Compound; System; Method; Remark; Segregation energy from the tenth atomic layer to the second atomic layer (negative if favourable) [eV]; Segregation energy from the tenth atomic layer to the fourth atomic layer (negative if favourable) [eV]; Segregation energy from the tenth atomic layer to the sixth atomic layer (negative if favourable) [eV]; Segregation energy from the tenth atomic layer to the eighth atomic layer (negative if favourable) [eV]
H-covered GaP(001)-2×2; neutral B atom on Ga's site, one hydrogen bonded to each dimer, in-plane cell area 1.18 nm²; RPBE//r2SCAN+rVV10; r2SCAN+rVV10 missed its lab check; -0.18; -0.46; -0.01; -0.11